* YSc3S6 [Cm]: HSE06+D3(BJ) (remark: doubtful) average electron effective mass 0.52 m_e
* MgTl2Se4 [R-3m]: rVV10 modulus of rigidity (Hill average) 11.26 GPa, Young's modulus (Voigt–Reuss–Hill average) 30.26 GPa, elastic stiffness coefficient c11 52.59 GPa, elastic stiffness coefficient c12 28.84 GPa, elastic stiffness coefficient c13 17.77 GPa, elastic stiffness coefficient c33 58.14 GPa
* In3Ga2P4As [Imm2], -1.5% biaxial strain in the (001) plane: HSE06 lowest Γ-point phonon frequency excluding acoustic modes (imaginary reported as negative) 53.27 cm⁻¹
* InGaAl2Sb2As2 [Cm]: HSE06 density of states within about 0.4 eV of the Fermi energy 0.346 states/eV per atom
* Cd3Be3S2Se4 [P3m1]: PBEsol bulk modulus B0 63 GPa
* NaLiBe2Sb2 [P-3m1], +3.6% uniaxial strain along [11-20]: PBEsol elastic strain energy 7.561 meV per atom, uniaxial stress (+ tensile, − compressive) 3.349 GPa
* Mg2Cd3Te5 [R3m]: PBEsol V/N 33.8 A^3/atom
* η-AuSn4 [Ccce], +0.8% uniaxial strain along [001]: r2SCAN lowest Γ-point phonon frequency excluding acoustic modes (imaginary reported as negative) 31.37 cm⁻¹